Simulation summary

## tetragonal BiSm₂O₂ (I4/mmm)
r²SCAN results
magnetization M: 2.04 μ_B/atom